Calculated properties

InGaZnO4 quenched into the amorphous state at 270 K ps⁻¹, O atom (neighbours Ga at 1.83 Å (which has 4 O), Ga at 1.85 Å (4 O), In at 2.30 Å (3 O); 2.96 Å from the defect) at an O vacancy holding one H (charge -1; as H on metal; the missing O was bonded to 2 In and 1 Zn; nearest metals In at 1.9 Å, In at 2.0 Å, In at 2.6 Å, Ga at 3.2 Å and Ga at 3.3 Å) by DFT-r2SCAN (remark: such values missed their lab check; a learned potential made the glass; metals trap two of the electrons, and in HSE06 such forms are almost never as stable as charge +1; includes a lasting rearrangement of the glass) → C_Q(¹⁷O) 5.49 MHz, EFG asymmetry parameter η 0.68